Simulation summary

At the ωB97M-V/SMD//B3LYP-D4 level, the wet chemical oxidation of the Ge-Si bond in SiGe (cluster model GeH₃-SiH₃) by aqueous H₂O₂ (stepwise oxidative pathway, 1 M etchant, 3 added explicit waters) (remark: this method missed its lab check; in ωB97M-V/SMD it lies below a neighboring minimum, so is no barrier from that side) shows a Gibbs energy of the first transition state relative to the separated reactants (Si-O forms and 2 H transfers, 25 °C) of 101.6 kJ/mol.

According to r²SCAN-D4/SMD//B3LYP-D4, H₃PO₄-mediated Si–O bond scission in the SiO₂ model cluster SiF₃-OSi(OH)F₂ in water (3 additional explicit water molecules, 1 M etchant, associative mechanism) (remark: this method missed its lab check; the vibrations don't confirm a saddle) has a Gibbs energy of the first transition state relative to the separated reactants (Si-O forms and H transfer, 25 °C) of 18.2 kJ/mol.

According to ωB97M-V/C-PCM//B3LYP-D4, the aqueous oxidation of the Si-H bond of SiH(GeH3)2-H (a cluster model of SiGe) by H2O2 (3 further explicit waters, etchant at 1 mol/L, multistep oxidation) (remark: this method missed its lab check; in ωB97M-V/SMD it lies below a neighboring minimum, so is no barrier from that side) has a Gibbs energy of the first transition state relative to the separated reactants (Si-O forms and 2 H transfers, 25 °C) of 105.7 kJ/mol.

According to ωB97M-V/C-PCM//B3LYP-D4, the aqueous cleavage of the Sn-O bond of Sn(CH3)(OH)2-OSn(OH)2CH3 (a cluster model of a tin-oxo resist) by H2PO4⁻ (with 3 extra explicit water molecules and 1 M etchant, route where the new group first attaches to the metal) (remark: this method missed its lab check; the vibrations don't confirm a saddle; includes the metal's uptake of water; the metal may hold too few waters; forms with a further bridge, which can be much lower, were left out) has a Gibbs energy of the first transition state relative to the separated reactants (Sn-O forms, 25 °C) of -11.8 kJ/mol.

According to LC-ωPBE-D3(BJ)/SMD//B3LYP-D4, the Si–Ge oxidation reaction between HO₂⁻ and the SiHF₂–GeH₃ molecular cluster model of SiGe in aqueous solution (stepwise oxidative pathway, 1 M etchant, 3 added explicit waters) (remark: this method missed its lab check; no saddle was found, so a constrained structure stands in for it; in ωB97M-V/SMD it lies below a neighboring minimum, so is no barrier from that side) has a Gibbs energy of the first transition state relative to the separated reactants (Si-O forms, 25 °C) of 19.4 kJ/mol.

At the r²SCAN-D4/SMD//B3LYP-D4 level, the aqueous Ge(SiH₃)F₂-SiH₃ + OH⁻ reaction (Ge–Si cleavage, SiGe cluster model) (3 additional explicit water molecules, 1 M etchant, associative mechanism) (remark: this method missed its lab check; no saddle was found, so a constrained structure stands in for it) shows a Gibbs energy of the first transition state relative to the separated reactants (Ge-O forms, 25 °C) of 27.2 kJ/mol.

According to ωB97M-V/SMD//B3LYP-D4, the aqueous cleavage of the Si-O bond of Si(OSiH3)3-OH (a cluster model of SiO2) by acid hydrolysis with H3O⁺ (3 further explicit waters, etchant at 1 mol/L, associative path) (remark: this method missed its lab check; in ωB97M-V/SMD it lies below a neighboring minimum, so is no barrier from that side; probably too high, as the hydronium must stay beside the bond) has a Gibbs energy of the first transition state relative to the separated reactants (Si-O forms, 25 °C) of 72.7 kJ/mol.

According to ωB97M-V/C-PCM//B3LYP-D4, the aqueous reaction of water with the SiGe model cluster SiH₂(GeH₃)-GeH₃ that breaks the Si–Ge bond (3 additional explicit water molecules, pure water, associative mechanism) (remark: this method missed its lab check; in ωB97M-V/SMD it lies below a neighboring minimum, so is no barrier from that side) has a Gibbs energy of the first transition state relative to the separated reactants (Si-O forms and 2 H transfers, 25 °C) of 116.3 kJ/mol.

At the PBE0-D3(BJ)/SMD//B3LYP-D4 level, hydrolysis of Si(GeH₃)(OH)₂–GeH₃ (a cluster mimicking SiGe) at the Si–Ge bond promoted by NH₃(aq) (3 additional explicit water molecules, 1 M etchant, associative mechanism) (remark: this method missed its lab check; in ωB97M-V/SMD it lies below a neighboring minimum, so is no barrier from that side) shows a Gibbs energy of the first transition state relative to the separated reactants (Si-O forms, 25 °C) of 54.8 kJ/mol and a Gibbs energy of the second transition state relative to the separated reactants (Si-Ge breaks and H transfer, 25 °C) of 45.4 kJ/mol.

At the r²SCAN-D4/SMD//B3LYP-D4 level, the aqueous oxidation of the Si-H bond of SiF3-H by H2O2 (3 further explicit waters, etchant at 1 mol/L, multistep oxidation) (remark: this method missed its lab check; no saddle was found, so a constrained structure stands in for it; in ωB97M-V/SMD it lies below a neighboring minimum, so is no barrier from that side) shows a Gibbs energy of the first transition state relative to the separated reactants (Si-O forms and H transfer, 25 °C) of 21.6 kJ/mol.

According to r²SCAN-D4/SMD//B3LYP-D4, the aqueous GeF₃-SiH₃ + HF₂⁻ reaction (Ge–Si cleavage, SiGe cluster model) (3 additional explicit water molecules, 1 M etchant, associative mechanism) (remark: this method missed its lab check; no saddle was found, so a constrained structure stands in for it) has a Gibbs energy of the first transition state relative to the separated reactants (Ge-F forms, 25 °C) of 25.1 kJ/mol.

At the r²SCAN-D4/SMD//B3LYP-D4 level, the aqueous cleavage of the Si-C bond of Si(OH)3-CH3 (a cluster model of a low-k organosilicate) by water (3 further explicit waters, in pure water, associative path) (remark: this method missed its lab check; in ωB97M-V/SMD it lies below a neighboring minimum, so is no barrier from that side) shows a Gibbs energy of the first transition state relative to the separated reactants (Si-O forms and 2 H transfers, 25 °C) of 93.8 kJ/mol.

At the LC-ωPBE-D3(BJ)/SMD//B3LYP-D4 level, the cleavage of the Si–H bond in the Si(GeH₃)₂F–H cluster model of SiGe by HF₂⁻ in aqueous solution (3 additional explicit water molecules, 1 M etchant, associative mechanism) (remark: this method missed its lab check; no saddle was found, so a constrained structure stands in for it) shows a Gibbs energy of the first transition state relative to the separated reactants (Si-F forms and H transfer, 25 °C) of 29.0 kJ/mol.

According to ωB97M-V/SMD//B3LYP-D4, the aqueous oxidation of the Si-Si bond of Si(OSiH3)(SiH3)2-SiH3 (a cluster model of silicon under its native oxide) by peracetic acid (3 further explicit waters, etchant at 1 mol/L, multistep oxidation) (remark: this method missed its lab check; in ωB97M-V/SMD it lies below a neighboring minimum, so is no barrier from that side) has a Gibbs energy of the first transition state relative to the separated reactants (Si-O forms and 2 H transfers, 25 °C) of 68.9 kJ/mol.

According to DLPNO-CCSD(T)/CBS//B3LYP-D4 plus ωB97M-V/SMD solvation, the aqueous reaction of water with the GeSn model cluster GeH₃-SnH₃ that breaks the Ge–Sn bond (3 additional explicit water molecules, pure water, direct pathway without an adduct) (remark: this method missed its lab check; no saddle was found, so a constrained structure stands in for it; a structure keeps a stray imaginary mode) has a Gibbs energy of the first transition state relative to the separated reactants (Ge-O forms and Ge-Sn breaks, 25 °C) of 149.1 kJ/mol.

At the LC-ωPBE-D3(BJ)/SMD//B3LYP-D4 level, the aqueous-phase hydrolysis of the Si-O linkage by H₃O⁺ in the Si(OSiH₃)₃-OSiH₃ cluster representing SiO₂ (3 additional explicit water molecules, 1 M etchant, associative mechanism) (remark: this method missed its lab check; the vibrations don't confirm a saddle; probably too high, as the hydronium must stay beside the bond) shows a Gibbs energy of the first transition state relative to the separated reactants (Si-O forms, 25 °C) of 97.9 kJ/mol.